| formula | space group | case | method | remark | result |
|---|---|---|---|---|---|
| α-cristobalite SiO2(101) surface with 4.9 single silanol groups per nm² | - | band of the bend of CH bonded to two C and Ru (mixed with the C-C stretch of CH bonded to two C and Ru; the 2nd highest in wavenumber of 3 such; 3 modes per cell) at the reacting site before the step O-Ru(EtCp)* + N2H4 → O-Ru(NHNH2)* + EtCpH (earlier: Ru(EtCp)(dmpd) binds at O-H and loses dmpd as Hdmpd; dmpd = 2,4-dimethylpentadienyl), 1.6 nm² cell | rev-vdW-DF2 | not checked against measurements | infrared band strength per cell for out-of-plane polarisation 11 km/mol |
| monoclinic hafnium oxide | P21/c | (S_{O} + Ca_{Hf}) complex, charge -1, spin 1/2, on the O site with 3 Hf at a mean 2.08 Å, about C1 symmetry, nucleus: O with 3 Hf at 2.05 to 2.25 Å and 1 S at 2.35 Å, 2.35 Å from the atom with the most spin | hybrid DFT (HSE06) | this charge is never the stable one | integrated p spin density inside the atomic PAW sphere 0.232 electrons |